Computed values

r2SCAN+rVV10 run on rhombohedral Te4O9 (R-3), manganese atom occupying a tellurium lattice site (Mn_Te) (4-fold site), 1 in 8 finished: lattice constant a = 9.265 Å, lattice constant c = 14.48 Å, mean distance from the doped site to its 4 nearest neighbours = 1.831 Å, change in volume per atom = -2.796 %
HSE06 hybrid DFT run on triclinic In7As2Sb5 (P1), neutral arsenic antisite on the antimony site (As_Sb) (site 3 of 5), 42-atom cell (remark: doubtful: the step to a band edge, which was taken from another method's bands, may not hold here) finished: calculated gap between filled and empty levels = 0.112 eV